First-principles data

rhombohedral titanium vanadium boride Ti2VB6 (R-3m, rhombohedral) by LAK (remark: doubtful: it includes the strain energy of another functional's geometry) -> mixing energy relative to TiB2 and VB2 in the P6/mmm structure 6.768 meV atom⁻¹